First-principles data

compound, space group, system, experiment, functional, remark, magnetic moment per atom [μ_B/atom]
Fe3Rh2PdNi6, Pmm2, -, -, HSE12s, doubtful: the cell isn't fully relaxed, 1.5
Ru2FeAl, "Fm-3m, cubic", biaxially strained by -0.8% in the (110) plane, -, HISS, not the ground state, 1.1
CrCo2Sn, "Fm-3m, cubic", same cell size and shape as CrRh2Sn, -, r2SCAN, -, 1.2
NiMn2TiO6, "R3, rhombohedral", -, -, OFR2, -, 0.4
IrF4, "Fdd2, orthorhombic", at 7.5 GPa, -, r2SCAN, -, 0.2
Co5AlCu, I4mm, -, -, AM05, -, 0.9
Fe3C, R-3c, spins 120° order, "Fe3C (cementite, Pnma): saturation moment per atom = 1.2 μB (291 K, average per Fe atom at 18 C)", PBEsol, -, 0.0
NaAgMnTe2, Cm, at 0.5 GPa, -, r2SCAN, -, 0.0
CoPt, Amm2, -, "CoPt (CuAu type, P4/mmm): saturation moment per atom = 1 μB (0 K, ordered state)", optPBE-vdW, -, 1.1
ScPtCo2, P4/mmm, -, -, r2SCAN+SOC, -, 0.7
PuSi2, P6/mmm, -, -, PBEsol, not the ground state, 1.8
MnCo3Fe2Ni2, P-4m2, on the lattice of MnCo3Pt2Ni2, -, vdW-DF-cx, -, 1.8
Sc2Co3Ir3B4, "P6/mmm, hexagonal", -, -, r2SCAN, -, 0.1
YHfCoGe2, "I-4m2, tetragonal", -, -, r2SCAN, -, 0.2
Mn4Pt5Ni, P4/mmm, at 1.5 GPa, -, PBEsol, doubtful, 1.6
VIrCoSn, "F-43m, cubic", -, -, PBEsol, -, 0.7
IrIn2BiO8, "Cmmm, orthorhombic", -, -, PBEsol, -, 0.1
Eu2AuGe, "Fm-3m, cubic", +1.5% shear deformation between [001] and [110], -, PBEsol, -, 3.4
ZnCuSn2O6, "R3, rhombohedral", -, -, rMS-RPBEl, -, 0.1
Cr5NiS8, "P2/m, monoclinic", -, -, OFR2, -, 1.1
MnCr2O8, P-3, spins 120° spiral, -, LDA, -, 0.0
BaIrPtO6, "P312, trigonal", biaxially strained by -0.5% in the (0001) plane, -, r2SCAN+SOC, -, 0.3
BaSrCrNbO6, F-43m, spins alternating (001) planes, -, GAM, -, 0.0
CrGaB2O6, "R-3, rhombohedral", UUD spin structure, -, LDA, -, 0.1
CuZrF6, "P-3, trigonal", -, -, AM05, -, 0.1
FeBr3, R-3, -, -, LDA, -, 0.0
MnPb2, "I4/mcm, tetragonal", same cell size and shape as MnSn2, -, r2SCAN, -, 1.2
hexagonal Mn3Ge, -, uniaxial strain ∥ [0001]: +0.75%, "unstrained Mn3Ge (D0_22, I4/mmm): saturation moment per atom = 0.23 μB (298 K, composition Mn3.4Ge)", MS-PBEl, -, 2.5
AuMnZrS4, "Imma, orthorhombic", -, -, PBEsol, -, 0.5
TbRu2GeC, Cmcm, -, -, PBEsol, -, 1.2
Ni4Au3, "I4/mmm, tetragonal", ferromagnetic, -, WC, -, 0.3
Fe5Ir4, I4/mmm, -, -, r2SCAN, not the ground state, 1.6